C₃₄H₂₈CaN₂O₈P₂ in C2 was studied in r2SCAN+rVV10, where its calculated layer band gap equals 2.97 eV and its calculated layer least direct gap equals 2.97 eV.